First-principles data

DFT (r2SCAN) gives NaCaTa2O6 (space group Pmn2_1) a density of 7.22 g/cm3, a decomposition energy ΔEd (compound minus competing phases) of 25 meV atom⁻¹, an atomization energy per atom of 6.64 eV/atom and a total DOS at the Fermi energy of 0.20 per eV per atom. r2SCAN+rVV10 gives D024 ZrPd3 (space group P6_3/mmc) a density of 10.78 g/cm3, a decomposition energy ΔEd (compound minus competing phases) of -146 meV atom⁻¹, an atomization energy per atom of 5.68 eV/atom and a total DOS at the Fermi energy of 0.191 per eV per atom.